Computed values

Crystal & Symmetry & System & Theory & Remark & Result \\
\hline
Cu$_{7}$Ti$_{2}$ & #69 & - & EAM (force field) & - & lowest zone-center optical phonon frequency (negative if imaginary) 66.52 cm⁻¹ \\
Fe$_{2}$Y$_{4}$Mg$_{3}$ & #10 & - & PBEsol+DMFT & - & largest persistent d-electron local moment in the paramagnet 1.207 Bohr magnetons; max. instantaneous d moment 2.061 Bohr magnetons; mass enhancement m*/m 2.021 \\
Ni$_{7}$Mn$_{5}$ & #65 & - & DFT-r2SCAN & - & crystal density 7.876 g cm⁻³; avg. NN distance r$_{NN}$ 2.505 Å; unit cell dimension a 5.261 Å; unit-cell parameter b 16.03 Å; length of lattice vector c 3.429 Å; average nearest-neighbor distance at the 12-coordinate Mn site 2.604 Å \\
Pt$_{2}$ZrSe$_{3}$Te$_{3}$ & #156 & - & rVV10 & - & bulk modulus B$_{0}$ 46 GPa \\
Ba2IrNiZn6 & R-3m & +2% uniaxial strain along [1-100] & DFT-r2SCAN & - & V/N 21.7 Å³ per atom \\
MoVTi$_{3}$C$_{5}$ & #8 & - & DFT-HSE06 & - & near-Fermi-level density of states (DOS, window half-width ≈ 0.2 eV) 0.216 states/eV per atom \\
TiTa2Mo5 & I4/mmm & +1.6% uniaxial strain along [110], other dimensions held & DFT-PBEsol & - & near-Fermi-level density of states (DOS, window half-width ≈ 0.2 eV) 0.766 states/eV per atom; elastic strain energy 3.690 meV per atom; stress along the uniaxial loading direction (positive for tension) 5.251 GPa \\
MnCu4S5 & I-4 & +2% biaxial strain in the (001) plane, other dimensions held & DFT-r2SCAN & doubtful: the smearing may have much effect on the result & net magnetic moment μ 0.11 μB/atom \\
LiHg2TlO4 & I-42m & - & DFT (LDA) & - & computed band-gap energy 0.00 eV \\
Cr3Hf2Ta3C8 & P2/m & +1.5% uniaxial strain along [001] & DFT-PBEsol & - & unit cell dimension a 5.350 Å; unit-cell parameter b 3.108 Å; length of lattice vector c 10.16 Å; crystal density 11.51 g cm⁻³; avg. NN distance r$_{NN}$ 2.139 Å; minimum first-shell coordination distance d$_{min}$ of Ta 2.194 Å \\
Mg$_{4}$La$_{3}$Sr & #123 & - & HISS & - & computed band-gap energy 0.00 eV \\
Hg$_{3}$Pb$_{2}$SeTe$_{4}$ & #107 & - & DFT-HSE06 & doubtful: it includes the strain energy of another functional's geometry & ΔH$_{f}$ -0.19 eV atom⁻¹ \\
WNb$_{5}$C$_{3}$N$_{3}$ & #156 & ε$_{biax}$ = -0.75% in the (10$\bar{1}$0) plane & BEEF-vdW & - & computed band-gap energy 0.00 eV \\
CrCuBaF$_{6}$ & #5 & - & LDA+U & - & computed band-gap energy 1.82 eV \\
Ru2Co3Si10 & R-3m & at 2.5 GPa & DFT-r2SCAN & - & V/N 13.3 Å³ per atom \\
PdV$_{2}$Ta$_{6}$ & #71 & +0.5% strain applied along the [010] axis & DFT-PBEsol & - & V/N 16.3 Å³ per atom \\
KRbH$_{2}$I$_{4}$ & #79 & - & DFT-HSE06 & - & computed band-gap energy 4.69 eV \\
HfGeO$_{4}$ & #12 & - & DFT-PBEsol & doubtful & hole eff. mass (directional harmonic avg.) 2.222 m_0 \\
PdCo$_{6}$Rh & #187 & - & LAK & - & net magnetic moment μ 1.55 μB/atom \\
Pb$_{5}$Se$_{2}$S$_{2}$Te & #71 & - & DFT-r2SCAN & - & V/N 29.4 Å³ per atom \\
Ga$_{2}$In$_{5}$As$_{7}$ & #160 & - & SG4 & - & V/N 26.6 Å³ per atom \\
PbSn2ZnS4 & P2/m & - & SCAN+rVV10 & doubtful: it includes the strain energy of another functional's geometry & ΔH$_{f}$ -0.45 eV atom⁻¹ \\
Hg7Al & Fm-3m & on the lattice of Au7Al & DFT-HSE06 & - & computed band-gap energy 0.00 eV \\
PtLi$_{2}$H$_{6}$ & #225 & +2% strain applied along the [110] axis & DFT-PBEsol & - & elastic strain energy 0.481 meV per atom; stress along the uniaxial loading direction (positive for tension) 1.231 GPa \\
Fe$_{3}$N & #187 & - & MACE-MPA-0 (machine-learned potential) & - & lowest zone-center optical phonon frequency (negative if imaginary) 74.35 cm⁻¹ \\
YRh2Al2 & I4/mmm & on the lattice of YCo2Al2 & DFT-r2SCAN & - & bulk modulus B$_{0}$ 209 GPa \\
MgAs$_{2}$O$_{6}$ & #162 & - & PBEsol+D3 & - & Hill-averaged shear modulus G$_{H}$ 83.12 GPa; Young's modulus E in the Hill approximation 208.5 GPa; elastic constant C$_{11}$ 349.4 GPa; elastic constant C$_{12}$ 136.4 GPa; elastic constant C$_{13}$ 59.17 GPa \\
Sn$_{6}$P$_{3}$Se$_{4}$S$_{2}$ & #12 & - & rev-vdW-DF2 & - & V/N 23.9 Å³ per atom \\
GaMoOF$_{2}$ & #123 & - & MS0 & doubtful & largest local magnetic moment (spin contribution) 0.956 Bohr magnetons \\
LaIr2In2 & I4/mmm & - & DFT-PBEsol & without LO-TO splitting & highest-frequency Γ mode without LO–TO splitting 213 cm⁻¹ \\
SnZnSSe & #186 & - & rev-vdW-DF2 & - & CBM effective mass 0.43 m_0 \\
V2WO8 & Cmm2 & +1% biaxial strain in the (001) plane, other dimensions held & DFT-r2SCAN & - & hole eff. mass (directional harmonic avg.) 1.915 m_0; elastic strain energy 3.422 meV per atom; average in-plane normal stress (+ tensile, − compressive) 4.674 GPa \\